DFT-r2SCAN run on TlZnScSe3 in R3m finished: formation enthalpy = -1.23 eV atom⁻¹
r2SCAN+D4 run on LuTe3 in P-1 finished: formation enthalpy = -0.87 eV atom⁻¹
r2SCAN+rVV10 run on Ag2SnCl4 in Fmm2 finished: formation enthalpy = -0.86 eV atom⁻¹
DFT-r2SCAN run on PdPtBi2 in Cmcm finished: formation enthalpy = -0.15 eV atom⁻¹
DFT-r2SCAN run on Cu28SiO4 in P-43m finished: formation enthalpy = -0.25 eV atom⁻¹
DFT-r2SCAN run on CaMgIrCu3 in R3m finished: formation enthalpy = -0.25 eV atom⁻¹
DFT-r2SCAN run on Ba4Ce3O9(O2) in P-1 finished: formation enthalpy = -3.18 eV atom⁻¹
r2SCAN+U+rVV10 run on Cu2HgO4 in I41/a finished: formation enthalpy = -0.55 eV atom⁻¹
DFT-r2SCAN run on CuCr2As2S4 in P3m1 finished: formation enthalpy = -0.62 eV atom⁻¹
DFT-r2SCAN run on CaGe4 in P-3m1 finished: formation enthalpy = -0.28 eV atom⁻¹
DFT-r2SCAN run on NiRhO3 in R3c finished: formation enthalpy = -1.02 eV atom⁻¹
r2SCAN+U+rVV10 run on TiGe6NbMoF24 in P-1 finished: formation enthalpy = -2.68 eV atom⁻¹